Within BEEF-vdW, the Ni<sub>3</sub>Sb<sub>2</sub>As<sub>2</sub>(010) surface (P2<sub>1</sub>/c, monoclinic) (d<sub>slab</sub> = 12.7 Å) is found to have a calculated E<sub>gap</sub> of 0.00 eV.
a (0001)-oriented Mo<sub>3</sub>RbSe<sub>3</sub> surface (P6<sub>3</sub>/m) (8.9 Å thick film) was studied in r²SCAN+D3(BJ)-ATM, where its calculated E<sub>gap</sub> equals 0.35 eV.